First-principles data

r2SCAN gives the (100) surface plane of GdAg$_{4}$Ir$_{3}$(SO$_{4}$)$_{8}$ [C2/m, monoclinic] (remark: perhaps lowered by a distortion) a surface energy of 0.6 J/m2.
r2SCAN gives the (100) surface plane of PbUO$_{4}$ [Pbcm, orthorhombic] a surface energy of 0.3 J/m2.
r2SCAN gives the (0001) surface plane of Zr$_{15}$WO$_{9}$N$_{16}$ [R3, rhombohedral] a surface energy of 1.4 J/m2.
r2SCAN predicts that the (100) surface plane of InSbO$_{4}$ [I4$_{1}$md, tetragonal] has a surface energy of 1.1 J/m2.
r2SCAN gives the (0001) surface of Ca12RhCu11As12 [P-62m] a surface energy of 1.1 J/m2.
r2SCAN predicts that the (112) surface plane of FeRhAl$_{2}$ [I4/mmm, tetragonal] has a surface energy of 1.9 J/m2.
r2SCAN gives the (201) surface plane of W$_{4}$Te$_{11}$SeO$_{48}$ [P$\bar{1}$, triclinic] (remark: may be polar) a surface energy of 1.2 J/m2.
r2SCAN gives the (02$\bar{2}$1) surface plane of FeAl [R$\bar{3}$m, rhombohedral] a surface energy of 2.0 J/m2.